First-principles data

Pt(111) with 3.7 F per nm² on its terrace, etch step *PtF5 + *F → PtF6(g) (the Pt is an adatom, and takes F from the terrace), 1.07 nm² cell / RPBE//r2SCAN+rVV10 (remark: not checked against measurements; its electronic state is in doubt; the open-shell product is less sure) / ΔE_rxn including desorption of the products 0.92 eV / desorption energy of the gaseous product from its lowest adsorbed form found 1.40 eV
the reaction CH3OH* + F* → CH3O* + HF* on Mo(321) precovered with 10.8 F per nm², 1.11 nm² cell / RPBE//rev-vdW-DF2 (remark: not checked against measurements) / reaction energy E_rxn, non-interacting separate adsorbates -0.11 eV
the reaction AlH(CH3)2* → AlH(CH3)* + CH3* on Al/Co-terminated CoAl(110) precovered with 6.6 CO per nm², 0.91 nm² cell / optB88-vdW//rev-vdW-DF2 (remark: this method puts whole depositions too far uphill) / reaction energy E_rxn, non-interacting separate adsorbates -0.20 eV
reaction Ir(cyclo[CH2CH2CHCHCH2CHCHCH])(Cp)* → Ir(Cp)* + cyclo[CH2CH2CHCHCH2CHCHCH]* on Ir(100) / optB88-vdW//rev-vdW-DF2 (remark: this method puts whole depositions too far uphill; an adsorbate's ring lies on the surface, and has nearly left its metal) / reaction energy E_rxn, non-interacting separate adsorbates -0.84 eV
breakdown of W(CH3)2(CH) already adsorbed on tungsten (110) into W(CH3)(CH)* and CH3* / r2SCAN+rVV10//rev-vdW-DF2 (remark: this method puts whole depositions too far uphill) / reaction energy E_rxn, non-interacting separate adsorbates -0.43 eV
RhCl2* dissociation to RhCl* and Cl* on the Al/Rh-terminated RhAl(110) surface at a preadsorbed CH coverage of 7.9 nm⁻², 1.01 nm² surface supercell / r2SCAN+rVV10//rev-vdW-DF2 (remark: this method puts whole depositions too far uphill; the surface itself rearranges; the search may have missed a lower arrangement of the layer) / reaction energy E_rxn, non-interacting separate adsorbates 0.46 eV
hydroxylated m-HfO2(-111) with 2.3 terminal and 2.3 bridging OH per nm², reaction O-H* + SiH3Cl → O-SiH3* + HCl (first ligand exchange), 1.31 nm² surface cell / HSE06-D3(BJ)//r2SCAN+rVV10 (remark: not checked against measurements; other bonds change too) / overall reaction energy ΔE (isolated reactants → isolated products) -0.17 eV / reaction energy ΔE from non-interacting reactants to adsorbed products, desorption not included -0.81 eV / desorption energy E_des of the gaseous product 0.64 eV
CH3C(ads) → CH3(ads) + C(ads) on the mixed Al/Cu-terminated θ-CuAl2(101) surface / RPBE//rev-vdW-DF2 (remark: not checked against measurements; the surface itself rearranges) / reaction energy E_rxn, non-interacting separate adsorbates 0.09 eV
decomposition of surface-bound BHOC(CH3)(CHC(CH3)(O)) to adsorbed acetylacetonate and adsorbed BH on rhodium (100), acac: acetylacetonate / RPBE//rev-vdW-DF2 (remark: not checked against measurements; a bond is so stretched that an adsorbate may be little more than its pieces) / reaction energy E_rxn, non-interacting separate adsorbates -0.39 eV
AlN(10-10), outermost Al atoms each bonded to one NH2, outermost N atoms each bonded to one H, reaction N-H* + N-Ga(NH2)2* → (N)2Ga(NH2)* + NH3 (condensation; following N-H* + GaMe3 → N-GaMe2* + CH4 and then N-GaMe2* + NH3 → N-GaMe(NH2)* + CH4 and then N-GaMe(NH2)* + NH3 → N-Ga(NH2)2* + CH4; the grafted Ga is bonded to one N and one NH2 of the surface), surface cell area 0.93 nm² / r2SCAN+rVV10 (remark: not checked against measurements) / overall reaction energy, products separated 1.98 eV / overall reaction energy to separated products, best site found 1.60 eV / reaction energy, final state = products on the surface before desorption 0.45 eV / E_des of the gaseous product 1.53 eV
clean Si0.5Ge0.5(001)-2×1, strained to the lattice of Si (−2.0%), reaction S (adatom) + Si (top layer) → S (top layer) + Si (adatom) (an adatom's exchange into the top layer), 2.36 nm² cell / rev-vdW-DF2//r2SCAN+rVV10 (remark: not checked against measurements; one random arrangement of the alloy) / ΔE_rxn 0.33 eV
CH2CH(ads) → C2H2(ads) + H(ads) on CoSi2(110) with mixed Co/Si termination / RPBE//rev-vdW-DF2 (remark: not checked against measurements) / reaction energy E_rxn, non-interacting separate adsorbates 0.22 eV